First-principles data

amorphous HfO2 with 6.7×10¹⁴ OH/cm², tetrakis(dimethylamido)hafnium adsorbed on a full inhibitor layer of octylphosphonic acid (bound by OctPO3H2 + OH* → PC8H17O3* + H* + H2O; 5.0 per nm²), slab cell with a surface area of 1.19 nm² by r2SCAN+rVV10 (remark: one patch of a glass that a learned potential made; the reference layer relaxed to a lower form) -> shortest H(molecule)–H(inhibitor) distance 2.25 Å, elevation of the precursor's Hf above the highest non-hydrogen atom of the undisturbed layer 2.3 Å, net molecular charge in the adsorbed state (Bader partitioning) 0.02 e